First-principles data

r²SCAN run on Ac4 Ba1 P4 S1 (I4/m) finished: calculated band-gap energy = 0.59 eV
G0W0 with spin-orbit coupling run on BiAl(BO3)2 (P-31c) finished: calculated band-gap energy = 5.31 eV
HSE06 run on Al1 Ga3 P4 (I-42m) finished: calculated band-gap energy = 2.28 eV
an optimally tuned hybrid with spin-orbit coupling run on Na2ZnH2Te (Pmmn) finished: calculated band-gap energy = 3.93 eV
r2SCAN+U run on FeVSi2O6 (P21/c) finished: calculated band-gap energy = 2.01 eV
HSE06 run on Be2 Br4 S2 Si1 (Ibam) finished: calculated band-gap energy = 4.59 eV
r²SCAN run on Ir2GaGe2 (P-4c2) finished: calculated band-gap energy = 0.00 eV
r2SCAN+U run on Bi3 Cu1 O6 (P2/c) finished: calculated band-gap energy = 0.72 eV
HSE06 run on O4 Pb1 Si1 (I4_1/amd) finished: calculated band-gap energy = 2.04 eV
HSE06 run on Be2SnGeP4 (I-4) finished: calculated band-gap energy = 1.62 eV
HSE06 run on Br4 Cl2 Na2 Th1 (P4_2/mnm) finished: calculated band-gap energy = 5.26 eV
HSE06 run on Cl1 F6 La1 Ti1 (P2_1/m) finished: calculated band-gap energy = 4.51 eV